Computed values

Within DFT-r2SCAN, Ti3Au (P4/mmm, no. 123) (biaxially strained by -1% in the (001) plane) (remark: without LO-TO splitting) is found to have a highest optical phonon frequency at Γ of 268 1/cm.

Y3Ni2Ag (P4/mmm, no. 123) was studied in DFT-r2SCAN (remark: without LO-TO splitting), where its highest optical phonon frequency at Γ equals 182 1/cm.

Within SevenNet-l3i5 (machine-learned potential), dihafnium sulfide (P63/mmc, no. 194) (-1.2% strain applied along the [11-20] axis) (remark: without LO-TO splitting) is found to have a highest optical phonon frequency at Γ of 328 1/cm.

Within BEEF-vdW, B4P3Sb (P3m1, no. 156) (-0.5% strain applied along the [1-100] axis) (remark: doubtful: the smearing may have much effect on the result; without LO-TO splitting) is found to have a highest optical phonon frequency at Γ of 787 1/cm.